First-principles data

According to TASK, an O vacancy near the interface of orthorhombic Hf0.5Zr0.5O2(100) on amorphous Al2O3 (a-Al2O3 side, 5.1 Å from interface 1, site with 3 Al nearest neighbors) (remark: one site in one model; shallow levels aren't counted; a nearby site is lower; a lower state of another sort isn't counted; a lower structure may be missing) has a stable charge q for EF at the VBM of orthorhombic Hf0.5Zr0.5O2 of 2 e and an equilibrium defect charge state for EF at the orthorhombic Hf0.5Zr0.5O2 CBM of 0.00 e.

At the r2SCAN level, the N-decorated V_O near the interface between the (100) face of orthorhombic Hf0.5Zr0.5O2 and amorphous SiO2 (in o-Hf0.5Zr0.5O2, 0.3 Å away from interface 1) (remark: one site in one model; shallow levels aren't counted; the passivant doesn't stay bonded at the defect; includes a wider rearrangement of the stack; a more oxidized form may be more stable; its depth differs with its charge) shows a stable charge q for EF at the VBM of orthorhombic Hf0.5Zr0.5O2 of 5 e.